| Crystal | Space group | Theory | Remark | Result |
|---|---|---|---|---|
| CdGeAsP | I212121 | HSE06+SOC | - | intrinsic carrier concentration n_i at T = 600 K 2e+14 cm⁻³; intrinsic carrier concentration n_i at T = 900 K 1.6e+16 cm⁻³ |
| Hf2N2Se | P6_3/mmc | r2SCAN+SOC | The undoped crystal's own electrons and holes change the coefficient by 10 μV/K or more up to 10¹⁸ per cm³ at 900 K, and the second set's often at heavier doping and lower temperature too. Those values hang on the gap, and on giving electrons and holes the same relaxation time. r2SCAN usually makes a gap too narrow. HSE06 gives these bands a gap of 1.42 eV | intrinsic carrier concentration n_i at T = 600 K 6e+15 cm⁻³; intrinsic carrier concentration n_i at T = 900 K 2.4e+17 cm⁻³ |
| AlRhRuTi | F-43m | r2SCAN+SOC | The undoped crystal's own electrons and holes change the coefficient by 10 μV/K or more up to 10¹⁹ per cm³ at 300 K, up to 10²⁰ at 600 K and up to 10²⁰ at 900 K, and the second set's often at heavier doping and lower temperature too. Those values, of which some even have their sign reversed, hang on the gap, and on giving electrons and holes the same relaxation time. HSE06 gives these bands a gap of 0.45 eV | intrinsic carrier concentration n_i at T = 300 K 9.3e+18 cm⁻³; intrinsic carrier concentration n_i at T = 600 K 4.5e+19 cm⁻³; intrinsic carrier concentration n_i at T = 900 K 1.1e+20 cm⁻³ |
| SrAs | P-62m | r2SCAN+SOC | The undoped crystal's own electrons and holes change the coefficient by 10 μV/K or more up to 10¹⁸ per cm³ at 300 K, up to 10¹⁹ at 600 K and up to 10²⁰ at 900 K, and the second set's often at heavier doping and lower temperature too. Those values, of which some even have their sign reversed, hang on the gap, and on giving electrons and holes the same relaxation time. r2SCAN usually makes a gap too narrow. HSE06 gives these bands a gap of 0.55 eV | intrinsic carrier concentration n_i at T = 300 K 6.7e+16 cm⁻³; intrinsic carrier concentration n_i at T = 600 K 2.6e+18 cm⁻³; intrinsic carrier concentration n_i at T = 900 K 1.3e+19 cm⁻³ |
| SnAu2BaS4 | C222_1 | r2SCAN+SOC | The undoped crystal's own electrons and holes change the coefficient by 10 μV/K or more up to 10¹⁸ per cm³ at 900 K, and the second set's often at heavier doping and lower temperature too. Those values hang on the gap, and on giving electrons and holes the same relaxation time. r2SCAN usually makes a gap too narrow. HSE06 gives these bands a gap of 1.40 eV | intrinsic carrier concentration n_i at T = 600 K 2.9e+15 cm⁻³; intrinsic carrier concentration n_i at T = 900 K 1.3e+17 cm⁻³ |
| In2Bi4S9 | P-3c1 | r2SCAN+SOC | The undoped crystal's own electrons and holes change the coefficient by 10 μV/K or more up to 10¹⁸ per cm³ at 600 K and up to 10¹⁹ at 900 K, and the second set's often at heavier doping and lower temperature too. Those values hang on the gap, and on giving electrons and holes the same relaxation time. r2SCAN usually makes a gap too narrow. HSE06 gives these bands a gap of 0.86 eV | intrinsic carrier concentration n_i at T = 300 K 6.3e+13 cm⁻³; intrinsic carrier concentration n_i at T = 600 K 8.3e+16 cm⁻³; intrinsic carrier concentration n_i at T = 900 K 1.4e+18 cm⁻³ |
| SiP | R-3m | r2SCAN+SOC | The undoped crystal's own electrons and holes change the coefficient by 10 μV/K or more up to 10¹⁸ per cm³ at 600 K and up to 10¹⁹ at 900 K, and the second set's often at heavier doping and lower temperature too. Those values hang on the gap, and on giving electrons and holes the same relaxation time. r2SCAN usually makes a gap too narrow. HSE06 gives these bands a gap of 1.09 eV | intrinsic carrier concentration n_i at T = 600 K 8.1e+16 cm⁻³; intrinsic carrier concentration n_i at T = 900 K 1.6e+18 cm⁻³ |
| Y4N2Te2S | C2/m | r2SCAN+SOC | The undoped crystal's own electrons and holes change the coefficient by 10 μV/K or more up to 10¹⁸ per cm³ at 900 K, and the second set's often at heavier doping and lower temperature too. Those values hang on the gap, and on giving electrons and holes the same relaxation time. r2SCAN usually makes a gap too narrow. HSE06 gives these bands a gap of 1.51 eV | intrinsic carrier concentration n_i at T = 600 K 2.1e+15 cm⁻³; intrinsic carrier concentration n_i at T = 900 K 1.6e+17 cm⁻³ |
| Sc5YN6 | C2/m | HSE06+SOC | - | intrinsic carrier concentration n_i at T = 600 K 5.5e+15 cm⁻³; intrinsic carrier concentration n_i at T = 900 K 2.3e+17 cm⁻³ |
| CuBi2AgO2Se2 | P-4m2 | HSE06+SOC | - | intrinsic carrier concentration n_i at T = 600 K 1.8e+16 cm⁻³; intrinsic carrier concentration n_i at T = 900 K 5.9e+17 cm⁻³ |
| NdPt3B | P4mm | HSE06 | - | intrinsic carrier concentration n_i at T = 300 K 2e+21 cm⁻³; intrinsic carrier concentration n_i at T = 600 K 2.1e+21 cm⁻³; intrinsic carrier concentration n_i at T = 900 K 2.1e+21 cm⁻³ |
| HgCu2GeTe3S | Cm | r2SCAN+SOC | The undoped crystal's own electrons and holes change the coefficient by 10 μV/K or more up to 10²⁰ per cm³ at 300 K, up to 10²⁰ at 600 K and up to 10²⁰ at 900 K, and the second set's often at heavier doping and lower temperature too. Those values, of which some even have their sign reversed, hang on the overlap, and on giving electrons and holes the same relaxation time. r2SCAN can close a real gap. HSE06 gives these bands a gap of 0.27 eV | intrinsic carrier concentration n_i at T = 300 K 1.9e+19 cm⁻³; intrinsic carrier concentration n_i at T = 600 K 3.1e+19 cm⁻³; intrinsic carrier concentration n_i at T = 900 K 5.3e+19 cm⁻³ |